Calculated properties

a free-standing (111) film of 5 cation layers cut from polar orthorhombic (Pca21) ZrO2, polar axis c, 1×2 cell, with 1 × (O²⁻ added on the positive face and O²⁻ taken off on the negative face) per 92 Å² cell by LDA on r2SCAN+rVV10 geometries (remark: not checked against measurements) → surface formation energy (mean of both faces) 1.5 J/m2, E − E(bulk monoclinic P21/c) 457.0 meV per cation, E(parent bulk) − E(monoclinic P21/c bulk) 40.1 meV per cation, energy change ΔE on adding charges to the faces of the bare film, per pair (negative if exothermic) -0.848 eV, vacuum level step across the film (positive-polarization side minus negative-polarization side) 0.25 eV
substrate-free HfO$_2$ film 4 cation layers thick, cut parallel to the (110) plane of the non-polar Pbcn crystal, indices based on a 4.9 × 5.7 × 5.2 Å unit cell, bare surfaces by HSE06 on r2SCAN+rVV10 geometries (remark: not checked against measurements) → surface formation energy (mean of both faces) 1.5 J/m2, E − E(bulk monoclinic P21/c) 514.9 meV per cation, E(parent bulk) − E(monoclinic P21/c bulk) 65.5 meV per cation, magnitude of the vacuum-level step across the film 0.00 eV